First-principles data

chromium(II) orthosilicate (Cr2SiO4) (Fddd, No. 70) by r2SCAN+U -> net magnetic moment 0.00 μB per atom
Al3MgCa (I-4m2, No. 119), (101) surface plane by r2SCAN -> surface energy 1.02 J/m²